Compound & Space group & System & Theory & Remark & Result \\
\hline
Al5N2P2Sb & R3m & +2.25% uniaxial strain along [11-20], other dimensions held & HSE06 hybrid DFT & doubtful & density of states within about 0.2 eV of the Fermi level 0.124 states/eV per atom \\
cubic TiTaNb$_{2}$ & F$\bar{4}$3m, No. 216 & - & HSE06 hybrid DFT & - & density of states within about 0.2 eV of the Fermi level 1.429 states/eV per atom; mean Fermi velocity 4.882 10⁵ m/s \\
tetragonal Sc$_{3}$BC$_{3}$ & P4/mmm, No. 123 & - & WC & - & density of states within about 0.2 eV of the Fermi level 0.311 states/eV per atom \\
cubic ZrRuCoAl & F$\bar{4}$3m, No. 216 & - & GGA-PBEsol & - & density of states within about 0.2 eV of the Fermi level 0.161 states/eV per atom; mean Fermi velocity 3.412 10⁵ m/s; shear modulus (Hill average) 97.98 GPa; Young's modulus (Hill average) 251.9 GPa; elastic constant C11 334.8 GPa; elastic constant C12 126.0 GPa \\
YCuP2 & I-4m2 & - & SOGGA11 & - & density of states within about 0.2 eV of the Fermi level 0.320 states/eV per atom; mean Fermi velocity 4.057 10⁵ m/s; Drude plasma energy (mean over directions) 2.983 eV; Drude plasma energy (in the basal plane) 3.205 eV; Drude plasma energy (along c) 2.481 eV; resistivity times mean free path, ρλ (mean over directions) 32.76 10⁻¹⁶ Ω m² \\
tetragonal Hg$_{4}$LaCd & P4/mmm, No. 123 & at the lattice parameters of Mg$_{4}$LaCd & GGA-PBEsol & - & density of states within about 0.2 eV of the Fermi level 0.481 states/eV per atom \\
tetragonal IrCo$_{2}$GeSi$_{2}$ & P4mm, No. 99 & - & HSE06 hybrid DFT & - & density of states within about 0.2 eV of the Fermi level 0.332 states/eV per atom \\
hexagonal MgMo$_{4}$AlC$_{2}$ & P$\bar{6}$m2, No. 187 & - & r2SCAN meta-GGA & - & density of states within about 0.2 eV of the Fermi level 0.519 states/eV per atom \\
LaAuZn2Sn & I4mm & - & LAK & - & density of states within about 0.2 eV of the Fermi level 0.385 states/eV per atom \\
orthorhombic Ca$_{2}$RhNiZn & Imm2, No. 44 & P = 9 GPa & v2-sregTM & - & density of states within about 0.2 eV of the Fermi level 0.410 states/eV per atom \\
tetragonal RuSn$_{2}$ & I4/mcm, No. 140 & -0.8% equibiaxial strain in (100) & optB88-vdW & - & density of states within about 0.2 eV of the Fermi level 0.663 states/eV per atom \\
tetragonal rhodium metal & I4/mmm, No. 139 & - & WC & - & density of states within about 0.2 eV of the Fermi level 1.502 states/eV per atom; mean Fermi velocity 5.220 10⁵ m/s \\
Cu3AsSe4 & P-43m & - & TPSS & - & density of states within about 0.2 eV of the Fermi level 0.438 states/eV per atom \\
monoclinic La$_{2}$Ag$_{2}$O$_{5}$ & C2/m, No. 12 & -4.5% equibiaxial strain in (100) & HSE06 hybrid DFT & - & density of states within about 0.2 eV of the Fermi level 0.206 states/eV per atom; energy relative to the unstrained cell 45.91 meV/atom; mean in-plane stress, positive in tension -11.29 GPa \\
tetragonal TiNbZn$_{6}$ & P4/mmm, No. 123 & - & GGA-PBEsol & - & density of states within about 0.2 eV of the Fermi level 0.556 states/eV per atom; shear modulus (Hill average) 65.31 GPa; Young's modulus (Hill average) 167.2 GPa; elastic constant C11 178.7 GPa; elastic constant C12 102.5 GPa; elastic constant C13 100.2 GPa \\
orthorhombic WRuCu$_{2}$ & Ama2, No. 40 & - & r²SCAN+D3(BJ)-ATM & doubtful & density of states within about 0.2 eV of the Fermi level 0.630 states/eV per atom \\